First-principles data

* extra Sn atom in amorphous sp²-bonded BN, charge +1, mean over cells' lowest sites: r²SCAN (remark: this method missed its lab check; the glass is a bond-switching model; charge or spin leaves the guest in some cells) distance from Sn to its nearest atom 2.13 Å
* Mo (molybdenum) (space group Im-3m), Sn solute substituting for Mo at the 71° mixed dislocation with Burgers vector 1/2⟨111⟩, Burgers vector 1/2⟨111⟩, line along ⟨111⟩, glide plane (110), one defect per 8.1 Å of line: PBEsol distance from Sn to its nearest atom (at the core) 2.75 Å, Löwdin charge of Sn (at the core) -0.38 e, distance of its best site from the core's centre 2.3 Å, excess Voronoi volume of its best site in the clean core 12.4 %
* interstitial Sn in amorphous Al2O3, charge +1, mean over cells' lowest sites: r²SCAN (remark: this method missed its lab check; a learned potential made the glass) distance from Sn to its nearest atom 2.24 Å
* Ta (elemental tantalum) (space group Im-3m), substitutional Sn on the Ta site at the 1/2⟨111⟩ screw dislocation, Burgers vector 1/2⟨111⟩, line along ⟨111⟩, one defect per 8.5 Å of line: PBEsol distance from Sn to its nearest atom (at the core) 2.83 Å, Löwdin charge of Sn (at the core) -0.32 e, distance of its best site from the core's centre 3.0 Å, excess Voronoi volume of its best site in the clean core 0.6 %
* an extra Sn atom in hydrogenated amorphous silicon nitride (SiN:H) with 20% H, charge +3, mean over cells' lowest sites: r²SCAN (remark: this method missed its lab check; the glass is a bond-switching model; charge or spin leaves the guest in some cells; the guest binds to a flaw of the glass in some cells) distance from Sn to its nearest atom 2.16 Å